Compound	Symmetry	System	Theory	Remark	Result
amorphous InGaZnO4 quenched at 3 K/ps	-	H on metal at an O vacancy holding two H (charge 0)	LAK on r2SCAN geometries	such values missed their lab check, which had only other elements; a learned potential made the glass; some sites include a lasting rearrangement of the glass	avg. absolute ²H QCC (C_Q, 16 sites) 0.064 MHz; lowest absolute value of C_Q(²H) across 16 sites 0.042 MHz; largest absolute ²H quadrupole coupling constant C_Q among 16 sites 0.089 MHz; 1σ dispersion in the magnitude of C_Q (e²qQ/h) for ²H over 16 sites 0.013 MHz; average absolute quadrupolar coupling constant C_Q of H-2, 3 sites bonded to 1 In 0.058 MHz; mean absolute value of C_Q(H-2) over the 3 sites bonded to 1 In plus 1 Zn 0.062 MHz
α-MoO3	Pnma, orthorhombic	interstitial W atom (W_i)	HSE	a lower state may be missing; spin-orbit coupling matters here, and is left out; less sure for a partly filled d or f shell; a charge may not be stable; the host's gap is unsure; a less sure level; this method missed its lab check	(1+/0) thermodynamic transition level above the valence band edge 2.78 eV; (1+/0) thermodynamic transition level below the conduction band edge 0.74 eV
gas-phase reaction Ru(C2H5)Cp(CO) + C6H5OH → RuH(OC6H5)(C2H5)Cp(CO)	-	second reactant: a molecular model of a phenolic hydroxyl; surface modeled: an oxidised carbon mask, or a resist	ωB97X-D3(BJ)	a species has a lower, rearranged form; the path may end in a higher isomer of the product	separation in the product of the hydrogen and oxygen atoms whose bond was cleaved 3.28 Å; product Mayer bond order for the broken hydrogen–oxygen bond 0.00
amorphous HfO2 with 6.7 F per nm²	-	surface F atom (bonded to 2 Hf; 1.6 Å below the adsorbate-free surface's top heavy atom) beside reacted F2 (split into 2 × F (on Hf)), coverage 0.84 per nm²	r2SCAN on r2SCAN+rVV10 geometries	one small patch, and a learned potential made the glass; the surface is metastable, as it has a lower form; other products may be lower	Bader effective charge of fluorine in the ground state -0.74 e; atoms-in-molecules (AIM) charge on F with the core vacancy present and its charge counted 0.00 e
a-Ga-Zn-O (cation ratio Ga:Zn = 2:1)	-	O atom (bonded to 2 Ga and 1 Zn; 3.76 Å from the defect) at interstitial H (charge -1; as a hydroxyl; nearest metals Zn at 2.4 Å, Ga at 2.4 Å, Ga at 2.4 Å, Zn at 2.5 Å and Ga at 2.6 Å)	r²SCAN	not checked against measurements; a learned potential made the glass; metals trap two of the electrons; includes a lasting rearrangement of the glass; without the cell's charged background, about 0.2 eV higher per unit of positive charge; with the core hole its sign may differ	ΔE_B(O 1s, initial state) with respect to the pristine-film O average -0.07 eV; initial-state O 1s core-level binding energy shift relative to the same atom in the defect-free structure 0.08 eV
elementary step cyclo[C(CH3)CH(O)CHCHCH]* → cyclo[C(CH3)CH(O)CHCCH]* + H* on the Ir(100) surface	-	-	rev-vdW-DF2	this method missed its lab check	forward activation barrier from the adsorbed reactant 0.84 eV
Ag at the Cu(111)/Mo(110) coincidence interface	-	one solute atom per 1.11 nm², matched at 10:8 surface cells, rotated by 5.3°, Mo strained by 0.3% and -1.7%	RPBE	not checked against measurements; an idealized interface, with no sites tried inside the Mo	lowest segregation energy, referenced to a substitutional site in bulk Cu (negative values favour segregation) -0.15 eV
bimolecular gas-phase addition step SiH4 + RuOF4 → RuH(SiH3O)F4	-	-	ωB97X-D3(BJ)	spin-contaminated; a species has a lower, rearranged form	separation in the product of the silicon and hydrogen atoms whose bond was cleaved 4.93 Å; product Mayer bond order for the broken silicon–hydrogen bond 0.00; d(Ru–H) of the new bond in the product 1.54 Å; product Mayer bond order for the newly created Ru–H bond 0.92; d(Si–O) of the new bond in the product 1.69 Å; product Mayer bond order for the newly created Si–O bond 0.99
the second intermediate in the aqueous cleavage of the Zr-O bond of Zr(OSiH3)2(OH)-OSiH3 (a cluster model of a silicate of Zr) by HCl	-	3 further explicit waters, etchant at 1 mol/L, its parts already together, a path on which the metal first binds the new group; at this point: with the bond whole and a new group other than water on the metal	ωB97M-V/SMD//B3LYP-D4	-	bond order (Wiberg) of the Zr–O linkage to the departing fragment 0.30; net atomic charge of the zirconium centre from intrinsic atomic orbitals 1.64 e; net atomic charge of the leaving O from IAO population analysis -0.85 e; Wiberg bond order of the new Zr–Cl bond 0.58
gas-phase dissociative electron attachment e⁻ + Ti(allyl)Cl3 → Ti(allyl)Cl2 + Cl⁻	-	-	CCSD(T)//ωB97X-D3(BJ)	not checked against measurements; some of this molecule's thresholds have a large triples correction	thermodynamic threshold (T = 0 K) 0.09 eV
HBr adsorbate on the clean (110) surface of niobium	-	coverage 0.81 per nm², intact	r2SCAN+rVV10	this method missed its lab check; at best metastable, as a reacted form is lower in r2SCAN+rVV10	adsorption energy (negative if bound) -0.44 eV
a shorted capacitor of tetragonal (P4mm) BaTiO3 (001) between Pt(001) electrodes	-	17 cation planes thick, ending in BaO, fcc Pt strained to fit the film, abrupt single-domain model, with Pb in place of all the outermost cations at its top interface, polarized away from the top interface	r2SCAN+rVV10	the same calculation in HSE06 missed its lab check	electron SBH at the interface on the tail side of the polarization vector 0.82 eV; electron SBH at the interface on the head side of the polarization vector 1.13 eV; φ_Bp at the interface where P points from the electrode into the film 1.41 eV; hole Schottky barrier height with polarization pointing toward the interface 1.10 eV
RhSi	Pnma, orthorhombic	unsupported (010) film with a thickness of 0.46 nm, made, 3 atomic layers	PBEsol on rescaled r2SCAN geometries	not checked against measurements	energy ΔE above the bulk crystalline phase (T = 0 K) 0.776 eV/atom; excess energy per unit nominal surface area at 0 K 2.12 J m⁻²
zincblende AsGa	F-43m, cubic	N at the As position neighboring an interstitial H atom (N_As–H_i), net spin 0 μB at charge +1 and 1 μB at charge 0	DD-r2SCAN + one-dimensional multiphonon theory with HSE06 coupling	from an extrapolated curve; such values missed their lab check badly, and real capture can be far faster	electron trapping cross-section at 300 K, direct multiphonon mechanism, trap charge +1 before capture 5.1e-13 cm²; hole trapping cross-section at 300 K, direct multiphonon mechanism, trap charge 0 before capture 1.5e-17 cm²
zinc-blende InP	F-43m	Ca on In's site next to a vacancy of In, in the lowest form on its migration path	HSE	the pair may not be bound; a rival form or path lies close; the same calculation in r2SCAN missed its lab check	V_rel (q = -4, E_F = VBM) -5.5 Å3; V_rel (q = -4, E_F = CBM) -62.3 Å3
reaction C2H4* → 2 CH2* on Si-terminated PtSi(011) (axes b < a < c) precovered with 15.8 Si per nm²	-	1.58 nm² cell	RPBE//rev-vdW-DF2	the surface itself rearranges; the layer rearranges into a higher form than its reference, and a lower one may exist; the barrier may be too high, as the path starts above the reactants' lowest state; the search may have missed a lower arrangement of the layer	forward activation barrier from the adsorbed reactant 2.36 eV
the aqueous conversion of [Ta(C6H5O)(OH)5]⁻ (octahedral, singlet, ligand bound by 1 phenolic O) to [TaO(C6H5O)(OH)3]⁻ (square pyramidal, singlet, ligand bound by 1 phenolic O)	-	balanced by liquid water; ligand, in any protonation state: phenolate	r2SCAN-D4/SMD//B3LYP-D4 with no outer waters	not checked against measurements	ΔG° at 25 °C 5.6 kJ mol⁻¹
a-In-Zn-O (cation ratio In:Zn = 2:1)	-	O atom (bonded to 1 In and 3 Zn; 3.26 Å from the defect) at interstitial H (charge -1; as a hydroxyl; nearest metals Zn at 2.3 Å, Zn at 2.4 Å, Zn at 2.7 Å, In at 2.7 Å and In at 3.0 Å)	HSE06 on r2SCAN geometries	such values missed their lab check; a learned potential made the glass; it may ionize in a larger cell; metals trap two of the electrons, and in HSE06 such forms are almost never as stable as charge +1	electric quadrupole coupling constant C_Q of the O-17 nucleus 2.66 MHz
Al2Cu	I4/mcm, tetragonal	C16 structure, in tension along [110], other stresses relaxed	RPBE	the same calculation in r2SCAN missed its lab check; the functionals may not fail in the same way; in r2SCAN an instability sets in before the peak	ideal strength in tension (first peak of the true stress vs. strain curve) 11.2 GPa
ruthenium (0001) bearing a complete H adlayer in the fcc positions	-	O atom (bonded to S) of intact adsorbed SO2, coverage 0.99 per nm²	PBEsol ΔSCF on r2SCAN+rVV10 geometries	a bond of the surface opens	O 1s BE (vs. E_F, one-point calibration to experiment) 530.21 eV
reaction Rh(acac)(cod)* → Rh(cyclo[CH2CH2CHCHCH2CHCHCH])(acac)* + H* on Rh(111) precovered with 4.5 C2H5 per nm²	-	1.57 nm² cell, acac: acetylacetonate, cod: 1,5-cyclooctadiene	RPBE//rev-vdW-DF2	it binds differently on the clean surface	transition-state energy relative to that on the clean surface, both referenced to the gas phase 1.21 eV
hydroxylated anatase TiO2(001) surface (4.7 terminal OH/nm²)	-	F atom (bonded to Hf) of intact adsorbed HfF4, coverage 0.78 per nm²	r2SCAN ΔSCF on r2SCAN+rVV10 geometries	its lab check passed, but had no case like this; the real surface's full reconstruction is left out	F 1s core-level binding energy (CLBE, from the surface's pre-adsorption vacuum level, aligned to one measured peak) 689.70 eV
atomic O adsorbed on Si-terminated tetragonal WSi2(112) precovered with 14.5 O per nm²	-	1.24 nm² cell	optB88-vdW//rev-vdW-DF2	the same calculation in rev-vdW-DF2 missed its lab check on clean surfaces; the surface itself rearranges; the layer rearranges into a higher form than its reference, and a lower one may exist; the layer has a lower arrangement that the search missed; may include a further rebuilding of the surface	formation energy (reference species: H2O(g), H2(g)) -1.55 eV; weakening of adsorption relative to the clean surface (positive if weaker) -0.48 eV
HfO4Si	I41/amd, tetragonal	Fe at the Hf position (FeHf), charge 0, spin 3, about C1 symmetry, nucleus: Si with 4 O at 1.59 to 1.67 Å, 3.28 Å from the atom with the most spin	DD-PBE0 on HSE06 geometries	the ground state is unsure; the isotropic part lacks core polarization	²⁹Si a_iso 4.53 MHz; ²⁹Si dipolar hyperfine coupling T (A∥ = a_iso + 2T) -0.32 MHz
amorphous In-Ga-Zn oxide (In:Ga:Zn = 1:3:6)	-	O atom (neighbours Ga at 1.83 Å (which has 4 O), Ga at 1.83 Å (4 O), Zn at 1.95 Å (4 O)), defect-free, quenched sample 5, 1 eV broadening, energy scale calibrated to ZnO's measured peak	LAK with a full core hole on r2SCAN geometries	such values missed their lab check; a learned potential made the glass	leading-edge position of the O K-edge XAS at σ_abs = 0.25 Mb 532.66 eV; intensity-weighted mean energy of the O K-edge absorption (528–548 eV) 538.88 eV; O K-edge XANES peak energy (peak 1 of 2) 537.1 eV; photon energy of O K-edge absorption peak 2 of 2 544.9 eV
4H-SiC(000-1):F (1 ML, one F per top C atom)	-	etch step F(g) → F (on its neighbour Si), with the surface's C-Si parted (the first reaction of F• near the C-Si back bond of (*Si)3CF), 0.98 nm² cell	rev-vdW-DF2//r2SCAN+rVV10	r2SCAN+rVV10 missed its lab check on barriers; another bond may react more easily; on the hexagonally stacked one of this polytype's two terraces; semilocal DFT tends to lower or remove radicals' barriers	intrinsic activation energy (relative to the adsorbed reactant) 0.03 eV; energy of the transition state relative to the isolated reactants -0.24 eV; barrier height for the reverse reaction 2.26 eV
β-Ga2O3(010) (clean surface)	-	etch step (*F)(*O)2(*OH)GaF2 → the surface without it + GaF3(g) (GaF3 leaving; once the site has reacted with 3 HF), 1.37 nm² cell	r2SCAN+rVV10	it's only for a move to another site; the saddle may be that of another motion; the surface is metastable, as it has a lower form; so low a frequency is only rough	lower bound on the wavenumber of the unstable (imaginary) mode at the TS 56 cm^-1
MgO	Fm-3m	Li on Mg's site next to N on O's site, in its lowest form at each charge	HSE	the supercell may bias an open shell's anisotropy; not checked against measurements	minimum dE_f/dε over defect orientations for biaxial tensile strain in the (001) plane, q = -1, E_F at the VBM -53 meV/%; maximum dE_f/dε over defect orientations for biaxial tensile strain in the (001) plane, q = -1, E_F at the VBM -45 meV/%; dE_f/dε for uniaxial stress ∥ [110] (ε > 0 in tension, q = -1, E_F = E_VBM, min. over orientations) -25 meV/%; upper limit over orientations of the formation energy vs. tensile strain slope, uniaxial stress along [110], charge -1, Fermi energy at the valence band edge -22 meV/%
otherwise clean Si(001)-(2×1) with all first-layer atoms being Ge	-	reaction PHC(CH3)3* → PH* + H* + CH2C(CH3)2(g) (β-hydride elimination; the group's β H atom goes to a surface Ge atom that is two bonds from its site) at the two atoms of one dimer (Ge-PHC(CH3)3 and Ge-H), 2.36 nm² cell	transition-state theory on r2SCAN+rVV10	not checked against measurements	common logarithm of the reaction rate constant over the barrier (s⁻¹) at T = 400 °C -2.8; common logarithm of the reaction rate constant over the barrier (s⁻¹) at T = 600 °C 0.9; common logarithm of the reaction rate constant over the barrier (s⁻¹) at T = 800 °C 3.2; common logarithm of the reaction rate constant over the barrier (s⁻¹) at T = 1000 °C 4.8
amorphous In-Ga-Zn oxide (In:Ga:Zn = 3:2:1)	-	O atom (neighbours Ga at 1.86 Å (which has 4 O), Ga at 1.94 Å (5 O), Zn at 2.05 Å (5 O), In at 2.36 Å (6 O); 2.26 Å from the defect) at an O vacancy (charge +2; the missing O was bonded to 1 In, 2 Ga and 1 Zn; nearest metals In at 2.3 Å, Ga at 2.3 Å, Ga at 2.4 Å, Zn at 2.9 Å and Ga at 3.0 Å)	r2SCAN ΔSCF	not checked against measurements; a learned potential made the glass; without the cell's charged background, about 0.2 eV higher per unit of positive charge	O 1s XPS binding energy shift vs. the mean over O atoms in the defect-free film 0.59 eV
cubic La2O3	Ia-3, cubic	interstitial F atom (F_i)	HSE	a lower state may be missing; this method missed its lab check	lowest thermodynamically stable charge state -1 e
transition state of the gas-phase ligand exchange Ru(C2H5)Cp(CO)2 + SiH(CH3)3 → RuHCp(CO)2 + Si(CH2CH3)(CH3)3	-	singlet path	ωB97X-D3(BJ)	-	Si-C distance (forming bond) 2.18 Å; BO_Mayer(Si–C) of the forming bond 0.58